First-principles data

| compound | system | method | remark | isotropic part of the ¹⁷O hyperfine tensor [MHz] | anisotropic ¹⁷O hyperfine coupling constant b (A∥ = a + 2b) [MHz] | oxygen-17 quadrupole coupling constant (QCC) [MHz] | η_EFG | N↑ − N↓ in the atom's Voronoi cell [electrons] | integrated s spin density inside the atomic PAW sphere [electrons] |
|---|---|---|---|---|---|---|---|---|---|
| monoclinic hafnium dioxide | defect pair of interstitial O and a Ti atom occupying a Hf lattice site, charge -1, spin 1/2, about C1 symmetry, nucleus: O with 2 O at 2.03 to 2.30 Å and 3 Hf at 2.12 to 2.32 Å, part of the defect and with the most spin | HSE06 | this charge is never the stable one | -58.2 | -95.9 | -8.63 | 0.26 | 0.590 | 0.011 |